DFT results

Ba3Ca3SeS5 in Cm by r²SCAN => static dielectric constant 12.4
CdB2ZrS3O3 in P1 by SCAN+rVV10 => formation energy -1.84 eV/atom
ScPt2Zn3 in P6/mmm by HSE => theoretical band gap 0.00 eV
ordered Cd0.625Hg0.375S in P3m1, -2% biaxial strain in the (0001) plane by r²SCAN => lowest optical phonon at the zone centre (negative if imaginary) 15.15 cm⁻¹
Co5Pt in Cmmm by r²SCAN => magnetic moment 1.66 μB/atom
ordered Ga0.75Al0.25As0.25Sb0.75 in Pmm2 by PET-OMat-S (machine-learned potential) => formation energy -0.19 eV/atom
PbGeSi2O8 in Immm by r²SCAN (remark: without LO-TO splitting) => highest zone-center phonon 882 cm-1
Hf4Zr2TiCrN4 in Imm2 by HSE (remark: doubtful: the cell and its end members may not have kept one structure) => energy of mixing from Hf2ZrTiN2 and Hf2ZrCrN2 in the Amm2 structure 2.095 meV/atom
ordered Si0.5Sn0.5 in P3m1 by GGA-PBEsol => lattice constant a 4.198 Å, lattice constant c 10.54 Å, density 4.548 g/cm³, mean distance to the nearest neighbour 2.554 Å, shortest distance from Si to its first shell of neighbours 2.502 Å, longest distance from Si to its first shell of neighbours 2.609 Å
TiSiC2 in R3m, at 4.5 GPa by GGA-PBEsol => volume 11.3 Å³/atom
NiSn in P213 by PET-MAD-S 1.6 (machine-learned potential) => lowest optical phonon at the zone centre (negative if imaginary) 77.47 cm⁻¹
BaZn2AgGe in I4mm, on the lattice of BaMg2AgGe by HSE => density of states within about 0.2 eV of the Fermi level 0.366 states/eV per atom
SrCaNCl in R3m by GGA-PBEsol => formation energy -1.58 eV/atom
LuGeS in P4/nmm by GGA-PBEsol => bulk modulus 92 GPa
Hf2GaC in R-3m by MS-PBEl => volume 16.0 Å³/atom
GdCuO2 in P63/mmc, -2% biaxial strain in the (0001) plane by r²SCAN (remark: without LO-TO splitting) => highest zone-center phonon 729 cm-1